DFT results

Compound  Symmetry  Case  Functional  Remark  Result  experiment
Sc2SiGeSe6  R3, No. 146  -  DD-RSH-CAM  -  calculated smallest direct gap 2.331 eV  -
Ge6SiC  P3m1, No. 156  -0.75% biaxial strain in the (0001) plane  PET-OMAD-S (machine-learned potential)  -  lowest optical phonon at the zone centre (negative if imaginary) 47.75 cm⁻¹  -
Rb2Li2ThO4  C2/m, No. 12  -  PBEsol  -  mean electron effective mass 0.50 electron masses  -
Rh2PtGa  P4/mmm, No. 123  on the lattice of Rh2PtSn  r²SCAN+SOC  -  calculated band gap 0.0 eV  -
Cd5ZnTe2S2Se2  Cm, No. 8  -  LDA  doubtful: it includes the strain energy of another functional's geometry  energy of mixing from Cd5ZnS4Se2 and Cd5ZnTe4Se2 in the Cm structure 22.20 meV/atom  -
SrCdC2N4  R-3m, No. 166  1 + 1 superlattice  HSE06  -  calculated band gap 4.0 eV  -
magnesite (MgCO3)  -  -3% uniaxial strain along [1-100]  HSE06+BSE  -  binding energy of the lowest direct exciton 3.349 eV; energy of the lowest bright exciton 5.674 eV; refractive index at 589 nm with excitons 1.712  unstrained MgCO3 (calcite type, R-3c): refractive index = 1.634 (geometric mean of ordinary (twice) and extraordinary indices)
Ca2AlGaO5  Cm, No. 8  -  LAK  -  calculated band gap 3.8 eV  -
La2AsTe  P4/mmm  -  N12  -  formation energy -1.5 eV per atom  -
HfNi2Si2  I4/mmm, No. 139  -  PET-OMat-S (machine-learned potential)  without LO-TO splitting  highest zone-center phonon frequency 504 cm⁻¹  -
RbBrF2  R-3m  on the lattice of KBrF2  HSE06  doubtful: a control may not isolate what it is meant to, or may not be quite as described  calculated smallest direct gap 4.637 eV  -
FrCs3CuBr3  Amm2  -  r2SCAN  -  mean distance from Cs to its 6 nearest neighbours 3.674 Å  -
GeTa3C3Sn  Amm2, No. 38  -  r2SCAN  -  density 9.494 g/cm³; mean distance to the nearest neighbour 2.163 Å; lattice constant a 3.459 Å; lattice constant b 7.421 Å; lattice constant c 10.50 Å; mean distance from the Ta site to its first shell of neighbours 2.091 Å  -
CuAgGe2N2O2  Pm  -  PBEsol  -  mean electron effective mass 0.48 electron masses  -
Ti2CP  P63/mmc, No. 194  -  HSE06  -  density of states within about 0.2 eV of the Fermi level 0.428 states/eV per atom  -
NbMo5W2  P-4m2, No. 115  -  r2SCAN  -  density 12.03 g/cm³; mean distance to the nearest neighbour 2.599 Å; lattice constant a 5.063 Å; lattice constant c 5.063 Å; mean distance from Nb to its 14 nearest neighbours 2.943 Å; mean distance from Mo to its 14 nearest neighbours 2.942 Å  -